{"formula": "gaseous SiCpF", "case": "name: (cyclopentadienyl)fluorosilicon", "xc": "ωB97M-V//ωB97X-D3(BJ)", "remark": "not checked against measurements", "vertical IP [eV]": 9.10, "adiabatic ionization energy (AIE) [eV]": 8.30}
{"formula": "gas-phase reaction Si(OCH3)3(CH2CH2CH3) + Si(OH)2(OSiH3)2 → Si(OCH3)2(CH2CH2CH3)(OSi(OH)(OSiH3)2) + CH3OH", "case": "second reactant: a molecular model of a geminal silanol; surface modeled: silica", "xc": "ωB97X-D3(BJ)", "singlet TS entropy relative to isolated reactants (T = 298 K, p = 1 bar) [J/(mol K)]": -256.1, "ΔZPE‡ (singlet, relative to separated reactants) [kJ mol⁻¹]": 2.9}
{"formula": "a free-standing (001) film of 6 cation layers cut from polar orthorhombic (Pca21) HfO2", "case": "polar axis c, 1×2 cell, with 2 × (OH⁻ added on the positive face and H⁺ added on the negative face), doped with 2 Dy for Hf and 1 O vacancy per 52 Å² cell, dopants in the outermost cation layer at the polarization's negative face", "xc": "r²SCAN+rVV10", "remark": "not checked against measurements; sensitive to the arrangement of H", "change in vacuum-level discontinuity on dopant incorporation (surface with positive polarization charge minus surface with negative polarization charge) [eV]": -0.10}
{"formula": "bixbyite In2O3", "sg": "No. 206", "case": "tungsten interstitial defect (W_i)", "xc": "HSE06", "remark": "a lower state may be missing; spin-orbit coupling matters here, and is left out; a less sure level; less sure for a partly filled d or f shell; the host's gap may be too narrow; this method missed its lab check", "charge-state transition level (+5/+4) referenced to the VBM [eV]": 1.69, "charge-state transition level (+5/+4) under the CBM [eV]": 0.91}
{"formula": "InGaZnO4", "sg": "P2/m", "case": "P on O's site, Ga and Zn ordered in rows, charge 0, spin 1/2, on the O site with 2 Ga and 2 Zn at a mean 2.03 Å, about Cs symmetry, nucleus: P with 2 Ga at 2.21 Å and 2 Zn at 2.22 to 2.42 Å, part of the defect and with the most spin", "xc": "DD-PBE0 on HSE06 geometries", "remark": "this charge is never the stable one", "Voronoi atomic spin population ρ [electrons]": 0.582}
{"formula": "α-quartz SiO2(0001) with 9.7 geminal silanols per nm², after replacing 9.7 OH per nm² by F", "case": "cell area 1.44 nm²", "xc": "HSE06//r²SCAN+rVV10", "change in the vacuum level from the unmodified surface, with potentials aligned deep in the slab [eV]": 0.98}
{"formula": "amorphous Ga-Zn-O with Ga:Zn = 1:5", "case": "hydroxyl's O at interstitial H (charge +1)", "xc": "r²SCAN ΔSCF", "remark": "a learned potential made the glass; some sites include a lasting rearrangement of the glass", "intersite spread in the chemical shift of the O 1s photoelectron binding energy (1σ, 8 sites) [eV]": 0.31}
{"formula": "CHC* → CH* + C* on Al-terminated θ-CuAl2(001)", "xc": "optB88-vdW//rev-vdW-DF2", "remark": "the same calculation in rev-vdW-DF2 missed its lab check; the surface itself rearranges", "energy barrier for the surface reaction from the adsorbed initial state [eV]": 0.95}
{"formula": "CH2CHCH(ads) → C2H2(ads) + CH2(ads) on NiSi2(111) with Si termination", "xc": "harmonic transition-state theory on r²SCAN+rVV10//rev-vdW-DF2", "remark": "the same calculation in rev-vdW-DF2 missed its lab check on barriers", "log10 of the forward rate constant in s⁻¹ at 200 °C": -8.9, "log10 of the forward rate constant in s⁻¹ at 300 °C": -5.0, "log10 of the forward rate constant in s⁻¹ at 400 °C": -2.3, "common logarithm of the rate constant of the back reaction in s⁻¹ per site, at 300 °C and unit coverages": 3.6}
{"formula": "ceria (CeO2)", "case": "oxygen-site silicon (Si_O)", "xc": "r²SCAN", "Q_Bader(Si), q = +6 [e]": 3.30}
{"formula": "SrHfO3 with the ilmenite structure", "case": "unstressed R-3 structure", "xc": "r²SCAN+rVV10", "remark": "not checked against measurements; the ilmenite-type cell's phonons weren't tested", "average bond length at the Sr sites [angstrom]": 2.507, "CN_eff(Sr)": 5.8, "average bond length at the Hf sites [angstrom]": 2.092, "CN_eff(Hf)": 5.9}
{"formula": "PdSi", "sg": "No. 62", "case": "silicon-on-palladium antisite defect (Si_Pd)", "xc": "r²SCAN + dilute-defect thermodynamics with r²SCAN vibrations", "remark": "not checked against measurements", "log₁₀ of the thermal-equilibrium defect concentration per lattice site at 400 °C at exact stoichiometry": -9.5, "lg cd at thermal equilibrium, 400 °C, +0.2 at.% Pd off stoichiometry, cd per lattice site": -17.6, "lg cd at thermal equilibrium, 400 °C, +0.2 at.% Si off stoichiometry, cd per lattice site": -2.8}
{"formula": "cubic Dy2O3", "case": "tantalum interstitial defect (Ta_i)", "xc": "r²SCAN", "remark": "the spin is unsure; a lower state may be missing; 4f moments left out", "unpaired electron count at charge -1": 0.0, "Ta local moment for q = +4 (PAW sphere) [μ_B]": 0.51, "Ta local moment for q = +3 (PAW sphere) [μ_B]": 1.11, "Ta local moment for q = +2 (PAW sphere) [μ_B]": 1.63, "Ta local moment for q = +1 (PAW sphere) [μ_B]": 1.04, "Ta local moment for q = 0 (PAW sphere) [μ_B]": 0.43}
{"formula": "bare (110) face of tungsten", "case": "tetrakis(dimethylamido)hafnium adsorbed on a full inhibitor layer of HCOOH (bound by HCOOH → CHO2* + ½ H2; 7.4 per nm²), supercell area of 1.48 nm²", "xc": "transition-state theory on r²SCAN+rVV10", "remark": "not checked against measurements; with estimated vibrations", "Arrhenius parameter Ea of molecular desorption at 250 °C [eV]": 1.29, "log10(ν_des / s⁻¹) for desorption of the intact molecule at 250 °C": 23.7, "log10 of the rate coefficient for molecular desorption in s⁻¹ at 150 °C": 8.2, "log10 of the rate coefficient for molecular desorption in s⁻¹ at 250 °C": 11.2}
{"formula": "reaction Ru(acac)2(CO)2* → Ru(CH3C(O)CHC(CH2)O)(acac)(CO)2* + H* on Ru(10-15)", "case": "acac: acetylacetonate", "xc": "optB88-vdW//rev-vdW-DF2", "remark": "the same calculation in rev-vdW-DF2 missed its lab check", "energy barrier for the surface reaction from the adsorbed initial state [eV]": 0.37, "transition-state energy relative to the gas-phase reactant [eV]": -2.97}
{"formula": "the gas-phase dissociation tmeda → (CH3)2NCH2CH2N(CH2)CH3 + H", "case": "parent molecule: tetramethylethylenediamine", "xc": "PBE0-D3(BJ)//ωB97X-D3(BJ)", "remark": "not checked against measurements", "bond strength (BDE, 0 K) [eV]": 3.70}
{"formula": "amorphous In-Ga-Zn oxide (In:Ga:Zn = 3:1:1)", "case": "O atom (bonded to 3 In and 1 Zn; 2.89 Å from the defect) at an O vacancy holding two H (charge +2; as one H on metal and a hydroxyl; the missing O was bonded to 3 In and 1 Ga; nearest metals Ga at 1.7 Å, In at 2.3 Å, In at 2.6 Å, In at 2.9 Å and In at 3.3 Å)", "xc": "r²SCAN", "remark": "not checked against measurements; a learned potential made the glass; without the cell's charged background, about 0.2 eV higher per unit of positive charge; with the core hole its sign may differ", "O 1s binding energy shift in the initial-state approximation, relative to the O mean in the pristine film [eV]": 0.15, "defect-induced initial-state shift in the O 1s binding energy of the same atom [eV]": 0.14}
{"formula": "HfCp(NMe2)3 adsorbed on hydroxylated monoclinic HfO2(-111), with 2.3 terminal OH, 2.3 bridging OH and 2.3 H2O per nm²", "case": "adsorbed without dissociation, 0.76/nm²", "xc": "rev-vdW-DF2//r²SCAN+rVV10", "remark": "not checked against measurements", "adsorption energy (negative if bound) [eV]": -0.87}
{"formula": "H-covered Si(001)-2×1, strained by −1.5% in its plane", "case": "reaction H* + H* → H2(g) (recombinative desorption) with one atom from each of two neighbouring top atoms that aren't dimerised (SiH-H and SiH-H), 2.29 nm² cell", "xc": "r²SCAN+rVV10", "zero-point vibrational energy correction to the barrier height [eV]": -0.10, "change in the reaction energy on including ZPE, with the products fully separated [eV]": -0.15}
{"formula": "gas-phase reaction Co(CH2CHCH2)(CO)3 → Co(CH2CHCH2)(CO)2 + CO", "xc": "a collision-limit estimate on PBE0-D3(BJ) with Lindemann falloff", "remark": "not checked against measurements", "lg(k_upper / s⁻¹) at 300 °C, 100 Pa of N2": 5.8}
{"formula": "TaCl5/anatase TiO2(101) adsorption system with a bare substrate", "case": "adsorbed without dissociation, 0.86/nm²", "xc": "RPBE-D3//r²SCAN+rVV10", "remark": "not checked against measurements", "adsorption energy (negative if bound) [eV]": -1.64}
{"formula": "reaction GeF4(PH3)(g) + e⁻ → GeF4⁻(g) + PH3(g)", "xc": "r²SCAN-D4//ωB97X-D3(BJ)", "remark": "not checked against measurements", "minimum energy thermochemically required for the reaction at 0 K [eV]": -1.40}
{"formula": "the reaction CH3CHO* → CH3CO* + H* on Ru/Si-terminated CsCl-type RuSi(110)", "xc": "rev-vdW-DF2", "remark": "this method missed its lab check", "energy barrier for the surface reaction from the adsorbed initial state [eV]": 0.36, "transition-state energy relative to the gas-phase reactant [eV]": -0.38}
{"formula": "initially bare Ge(100), with buckled dimers (p(2×2)), after adsorbing 4.7 H per nm²", "case": "removal of one surface atom as GeH(g), 1.28 nm² cell", "xc": "r²SCAN+rVV10", "remark": "not checked against measurements; an upper bound", "energy cost of removal at the easiest site found, with any ligands abstracted from the surface [eV]": 5.76}
{"formula": "F interstitial in amorphous In-Ga-O (In:Ga = 2:1)", "case": "site where it relaxes to a fluoride ion in the -1 charge state, d(F–Ga) = 1.93 Å, d(F–In) = 2.18, 2.48 Å, EF = EC, μ_F = ½E(F2)", "xc": "DD-PBE0", "remark": "a learned potential made the glass; not checked against measurements; one site in one model; includes a lasting rearrangement of the glass", "defect formation energy, q = -1 [eV]": -2.99}
{"formula": "TiH(NH2)Cl(ads) on TiN(100) with N/Ti termination", "xc": "RPBE//rev-vdW-DF2", "remark": "the same calculation in rev-vdW-DF2 missed its lab check", "E_f (vs. Ti(s), HCl(g), NH3(g), H2(g)) [eV]": -2.39}
{"formula": "WSi2", "sg": "No. 139", "case": "(100) surface plane, C11b phase, slab thickness 16.1 Å, relaxed with 1×1 periodicity, interlayer distance at the cut 1.61 Å, W and Si exposed on each side, for the highest-lying surface Si", "xc": "r²SCAN", "outward relaxation relative to the bulk-terminated position [angstrom]": 0.34, "in-plane displacement from the bulk position [angstrom]": 1.71, "q_Bader [e]": -0.04, "minimum Si-Si distance [angstrom]": 2.247}
{"formula": "CH3N(CH3)CH2C(CH3)O* → CH3N(CH3)CH2C(CH2)O* + H* step on the Ni-terminated δ-Ni2Si(100) slab (axes b < a < c)", "xc": "harmonic transition-state theory on optB88-vdW//rev-vdW-DF2", "remark": "the same calculation in rev-vdW-DF2 missed its lab check on barriers", "log10 of the forward rate constant in s⁻¹ at 200 °C": 7.6, "log10 of the forward rate constant in s⁻¹ at 300 °C": 8.4, "log10 of the forward rate constant in s⁻¹ at 400 °C": 8.9, "common logarithm of the rate constant of the back reaction in s⁻¹ per site, at 300 °C and unit coverages": 7.4, "log10 of the reaction probability per gas-surface collision at 300 °C": 0.0}
{"formula": "interstitial C solute at the asymmetric Σ17 grain boundary in fluorite-phase CoSi2 with boundary planes (1 -5 5) and (-7 -1 1) and misorientation angle 61.9°", "case": "ML-potential energy ranking 35 of 107 (1 = lowest energy), solute loading 0.99 atoms per nm²", "xc": "r²SCAN", "remark": "it moved off that site as it relaxed; may depend on the cell's size", "min. C-Si interatomic distance, d_min [angstrom]": 1.84, "carbon solute charge by Bader partitioning [e]": -2.36, "Voronoi volume of the C solute [Å^3]": 10.0}
{"formula": "I-transfer step from adsorbed BH2I to the Mo(321) surface, BH2I* → BH2* + I*", "xc": "harmonic transition-state theory on rev-vdW-DF2", "remark": "this method missed its lab check on barriers; no saddle was found on the path", "common logarithm of the rate constant of the back reaction in s⁻¹ per site, at 300 °C and unit coverages": 0.9, "log10 of the reaction probability per gas-surface collision at 300 °C": 0.0}
{"formula": "gas-phase dissociative ionization e⁻ + MeSO3H → SO2(OH)⁺ + CH3 + 2 e⁻", "case": "parent molecule: methanesulfonic acid", "xc": "B2GP-PLYP-D3(BJ)//ωB97X-D3(BJ)", "remark": "not checked against measurements", "minimum energy thermochemically required for the reaction at 0 K [eV]": 12.74}
{"formula": "SrTiO3 perovskite", "case": "epitaxial (110) film, -0.5% in-plane biaxial strain, P1 symmetry, axes apc ≤ bpc", "xc": "PBEsol", "remark": "not checked against measurements; functionals disagree on whether it's polar; the cell is polar, so this may be a frozen ferroelectric's response; its symmetry isn't settled; omits the quantum motion that keeps real SrTiO3 non-polar", "formal-charge ionic polarization [μC cm⁻²]": 9.6}